Calculated properties

We ran r2SCAN on substitutional Ni on the Ga site at the P-core 90° Shockley partial in cubic gallium phosphide [F-43m, no. 216] (Burgers vector 1/6⟨112⟩, line along ⟨110⟩, glide plane (111), core structure: glide set, with the double-period reconstruction, one defect per 15.4 Å of line) (remark: not checked against measurements; includes the potential of a charged line, which depends on the cell) and found that its (-1/-2) transition level above the bulk valence band maximum for the defect at the dislocation core is 0.71 eV.
We ran r2SCAN ΔSCF on r2SCAN+rVV10 geometries on an N atom (bonded to N and C, and to Ge of the surface) of intact adsorbed benzotriazole on clean (100) surface of germanium with p(2×2) ordering of buckled dimers (θ = 0.78 nm⁻²) (remark: not checked against measurements) and found that its initial-state part of the N 1s shift (relative to N bonded to N and C in gaseous benzotriazole) is 2.82 eV.
We ran ωB97M-V/SMD//B3LYP-D4 on the first transition state for cleavage of the Si-N bond in the silicon nitride cluster model Si(NH2)3-NH2 by aqueous HF2⁻ (1 further explicit water, etchant at 1 mol/L, associative path; at this point: Si-F forms) and found that its Si-N Wiberg bond order (bond to the leaving group) is 0.53, its IAO atomic charge at the Si centre is 1.76 e, its IAO-derived partial atomic charge on the N being displaced is -0.81 e and its WBI(Si–F, forming) is 0.15.
We ran LAK on r2SCAN geometries on Ge-doped InSb (F-43m, 4.5×10²⁰ cm⁻³, 3.12% of Sb sites substituted) (ordered neutral dopants, r2SCAN+rVV10 lattice parameters of the pristine host, spin-orbit coupling neglected) (remark: not checked against measurements) and found that its EV(doped) − EV(undoped) with the host cores aligned is 0.057 eV, its spectral weight retained by the valence band edge is 99 %, its proportion of the VBM wavefunction residing on Ge is 2.5 %, its change in CBM energy due to doping, with the host atom cores as reference is 0.022 eV, its unfolded spectral weight of the conduction band minimum is 100 % and its atom-projected weight of Ge at the conduction band edge EC is 1.6 %.
When AlH2Cp adsorbed on Al-terminated NiAl(100) is calculated with r2SCAN+rVV10//rev-vdW-DF2 (remark: the same calculation in rev-vdW-DF2 missed its lab check; an adsorbate's ring lies on the surface, and has nearly left its metal), the formation energy (against AlH2Cp(g)) is -3.75 eV and the formation energy w.r.t. Al(s) + CH4(g) + H2(g) is 3.66 eV.
We ran r2SCAN on an O atom (bonded to 4 In; 3.81 Å from the defect) at an O vacancy holding one H (charge +1; as H on metal; the missing O was bonded to 1 In, 1 Ga and 1 Zn; nearest metals Ga at 1.9 Å, Zn at 2.2 Å, Zn at 2.7 Å, In at 3.0 Å and Ga at 3.7 Å) in amorphous mixed oxide of indium, gallium and zinc in the atomic proportions 2:1:2 (remark: such values missed their lab check; a learned potential made the glass) and found that its ¹⁷O quadrupolar coupling constant C_Q is -3.14 MHz and its electric-field-gradient (EFG) asymmetry η is 0.31.
When ZnO (space group P63mc) doped with 2.6×10²¹ cm⁻³ Tl (6.25% of the Zn sublattice) (periodic neutral impurities, r2SCAN lattice of the undoped host, spin-orbit coupling neglected) is calculated with r2SCAN (remark: the same calculation in HSE06 missed its lab check), the c-axis optical effective mass of the undoped host at the same electron density in the rigid-band approximation is 0.570 m_e and the rigid-band optical mass m*_opt perpendicular to c of the undoped crystal at matched electron density is 0.592 m_e.
We ran RPBE on r2SCAN+rVV10 geometries on the TiN/Al0.67Sc0.33N/TiN stack in short circuit ((0001)-oriented wurtzite film, Ti-terminated (111) electrodes) (8 cation planes thick, ordered alloy with zigzag chains of the rarer cation, rock-salt TiN strained to fit the film, abrupt single-domain model, with Al in place of all the outermost cations at its top interface, polarized away from the top interface) (remark: not checked against measurements; the electrode is strained by up to 5.6%) and found that its normal component of the electric field within the film (negative if directed against the polarisation) is 6.0 MV/cm.